First-principles data

PbSbO2I (P21/m) | r2SCAN meta-GGA (remark: without LO-TO splitting) | highest-frequency Γ mode without LO–TO splitting 570 1/cm
CaFe2Si2 (I4/mmm), (101) surface, 7.2 Å film | DFT (PBEsol) | density of states within about 0.2 eV of the Fermi energy 0.547 states/eV per atom | spin polarization near EF -32.61 % | largest atomic spin magnetic moment 1.428 Bohr magnetons
(1 0 0) AuAg₈ surface (I4/mmm), 12.9 Å slab | vdW-DF (remark: doubtful: it includes the strain energy of another functional's geometry) | surface energy 0.94 J/m²
Al₄HfZr₂C₆ (R-3m), neutral C vacancy (V_C) (next to 3 Al and 3 Zr), 52-site supercell, all Δμ = 0 relative to the elemental phases | HSE06 hybrid DFT (remark: doubtful: it includes the strain energy of another functional's geometry) | E_form 0.82 eV
Mg₃HgZn₄Te₈ (P3m1) | r2SCAN meta-GGA | cell parameter a 4.443 Å | lattice constant c 29.36 Å
(1 1 0) elpasolite Rb₂NaNiF₆ surface, 11.8 Å slab | DFT (PBEsol) (remark: doubtful) | surface energy 0.39 J/m²
YSc₄ (C2/m), neutral Sc vacancy (V_Sc), 30-atom supercell, Y-rich conditions | PET-OMat-S (machine-learned potential) | E_form 1.64 eV
(1 0 1) CrIr surface (P4/mmm), 8.6 Å slab | HSE06 hybrid DFT | WF 5.15 eV
(1 1 0) La₃Ag₂Zn surface (P4/mmm), 7.9 Å slab | PET-OMAD-S (machine-learned potential) | surface energy 0.73 J/m²
Pt₂Al₃ (P-3m1), Pb substitutional on Pt (Pb_Pt), 1/18 substitution | PET-OMat-S (machine-learned potential) | substitution energy E_sub 4.58 eV
Pd₄CuGaAs (P4/mmm), neutral He interstitial defect (Heᵢ), cell size N_atoms = 28 | EV93 | density of states within about 0.4 eV of the Fermi energy 0.402 states/eV per atom
Pb₂Cd₂S₃Te (Pm), neutral Cd vacancy (V_Cd) (next to 3 S and 1 Te), 32-site supercell, all Δμ = 0 relative to the elemental phases | PET-MAD-S 1.6 (machine-learned potential) | E_form 2.25 eV
(0 0 1) U₂RhC₂ surface (I4/mmm), 12.3 Å slab | DFT (PBEsol) | density of states within about 0.2 eV of the Fermi energy 1.652 states/eV per atom | spin polarization near EF 59.04 % | largest atomic spin magnetic moment 0.986 Bohr magnetons
(1 0 0) YCuBi₂ surface (P4/nmm), 9.0 Å slab | DFT (PBEsol) | surface energy 0.80 J/m²
(11-20) SrNbO₃ surface (R-3c), 5.7 Å slab | r2SCAN meta-GGA | density of states within about 0.2 eV of the Fermi energy 0.586 states/eV per atom
B₃AlNAs₃ (Amm2) | r2SCAN meta-GGA | shear modulus (VRH average) 113.3 GPa | Hill-averaged Young's modulus 268.1 GPa | Poisson's ratio νH in the Hill approximation 0.183 | polycrystalline longitudinal sound velocity 7.902 km s⁻¹ | speed of sound (shear waves, polycrystal) 4.922 km s⁻¹ | Debye characteristic temperature from elastic data 682.7 K